Calculated properties

| compound | space group | functional | remark | minimum optical phonon frequency ω_min at the Γ point (imaginary modes negative) [cm⁻¹] |
|---|---|---|---|---|
| La6P5S | C2/m | MACE-MPA-0 (machine-learned potential) | - | 88.05 |
| Sc4C2F3 | P-3m1 | rVV10 | - | 52.93 |
| Hf2PdP2 | P63/mmc | PBEsol | - | 69.52 |
| Ti5MoCu2 | I4/mmm | EAM (force field) | - | 102.2 |
| Ni2GeSi | P21/m | SevenNet-l3i5 (machine-learned potential) | - | 111.9 |
| V2Pt3 | I4/mmm | MACE-MPA-0 (machine-learned potential) | - | 55.63 |
| Pt2AuCu | P6_3/mmc | EAM (force field) | - | 24.94 |
| CdZn2Te3 | Imm2 | PBEsol | - | 41.50 |
| Zr2In | P6_3/mmc | PBEsol | - | 63.23 |
| InGa3BP5 | R3m | PBEsol | - | 46.49 |
| MnCo3Ga4 | P4/mmm | r2SCAN | doubtful | 85.32 |
| Pt3Cu4 | C2/m | PBEsol | - | 76.65 |
| Hf5VRu4 | P4/mmm | PBEsol | not the ground state; doubtful | 50.28 |
| Cs2Po5 | C2/m | PET-MAD-S 1.6 (machine-learned potential) | - | 40.76 |
| Ta4WMo | P4/mmm | EAM (force field) | - | 73.21 |
| GaAl2P2Sb | Cm | PBEsol | - | 73.34 |